Computed values

At the HSE06 level, interstitial H near the interface of amorphous HfO2 on amorphous InGa3Zn2O8 (3.3 Å into the amorphous InGa3Zn2O8 from interface 2, bonded to 1 O at charge +1, bonded to 1 O at charge -1) (remark: one site in one model; one charge is only metastable; the glass itself may hold the carrier; includes a wider rearrangement of the stack; the H stays a proton, with its electrons on the stack's own atoms; not converged with the cell's size; a charge may be bound only by the small cell; this method missed its lab check) shows a thermodynamic charge-state transition energy (0/-1) measured from the valence band top of amorphous InGa₃Zn₂O₈ of 3.05 eV, an E_CBM(a-InGa₃Zn₂O₈) − ε(0/-1) of -0.19 eV, a thermodynamic charge-state transition energy (0/-1) measured from the valence band top of amorphous HfO₂ of 2.89 eV and an E_CBM(a-HfO₂) − ε(0/-1) of 2.67 eV.

According to harmonic transition-state theory on rev-vdW-DF2, Hf(NH)Cl* dissociation to HfNCl* + H* on the HfN(100) surface exposing both Hf and N (remark: this method missed its lab check on barriers; the program warned about an electronic state; the barrier may be too low, as DFT didn't follow the whole path) has a log10 of the forward rate constant in s⁻¹ at 200 °C of 1.8, a log10 of the forward rate constant in s⁻¹ at 300 °C of 3.7, a log10 of the forward rate constant in s⁻¹ at 400 °C of 5.0 and a log10(k_rev/s⁻¹) at 300 °C, per site at unit coverages of 7.2.

At the r2SCAN+rVV10 level, one Sc atom on free-standing monolayer 1H-WSe2 with one Se vacancy in the upper face (at the transition state for passing through) shows an energy required to deform the sheet of 6.10 eV.

According to rev-vdW-DF2, the band of the Si-O stretch of OH bonded to Si (mixed with the motion of the slab's own bonds; the lower in wavenumber of 2 such; 5 modes per cell) on α-quartz SiO2(10-10) with 7.6 vicinal silanols per nm² (simulation cell of 1.3 nm²) has a mean bond length ⟨r⟩ of the stretching bonds of 1.647 Å.

At the LAK with a full core hole on r2SCAN geometries level, an O atom (neighbours Ga at 1.85 Å (which has 4 O), Zn at 1.91 Å (4 O), Zn at 1.97 Å (4 O)) in InGaZnO₄ quenched into the amorphous state at 270 K ps⁻¹ (sample 1, generated by quenching, no defect introduced, smeared by 1 eV, energy axis anchored to the peak position measured for ZnO) (remark: not checked against measurements; a learned potential made the glass) shows an oxygen K-edge photoabsorption cross section at peak 1 of 2 of 0.99 Mb and an oxygen K-edge photoabsorption cross section at peak 2 of 2 of 0.53 Mb.

At the ωB97M-V/SMD//B3LYP-D4 level, the breaking of the Si-O bond in a cluster model of SiO₂, Si(OH)F₂-OSi(OH)₃, on reaction with HF in the aqueous phase (explicit solvation by 3 further H2O, 1 mol dm⁻³ etchant, by an associative mechanism) (remark: this method missed its lab check) shows a ΔE‡_elec(gas) contribution to ΔG‡ (25 °C) of -29.7 kJ mol⁻¹, a continuum solvation contribution to the Gibbs energy of activation at 25 °C of -4.3 kJ mol⁻¹, a zero-point component ΔE_ZPE of the Gibbs activation energy at 25 °C of 9.6 kJ mol⁻¹, a thermal enthalpy contribution to ΔG‡ at 25 °C of -3.7 kJ mol⁻¹ and an entropy correction (-TΔS) to the Gibbs activation energy at 25 °C of 60.5 kJ mol⁻¹.

At the r2SCAN-D4//ωB97X-D3(BJ) level, the gas-phase dissociative ionization e⁻ + Ir(dmae) → Ir + dmae⁺ (rearranged) + 2 e⁻ (dmae: 2-dimethylaminoethoxo) (remark: not checked against measurements) shows a thermodynamic energy threshold E_thr at 0 K of 8.48 eV.

At the r2SCAN+rVV10 level, a free-standing (0001) film of 4 cation layers cut from layered hexagonal (P63/mmc) GaN (indexed on a 3.3 × 3.3 × 4.7 Å cell, bare) (remark: not checked against measurements) shows an avg. N bond length (N CN = 4, lower-E_vac side) of 2.01 Å and an avg. N Bader charge (bound to 4 cations, lower-E_vac face) of -1.61 e.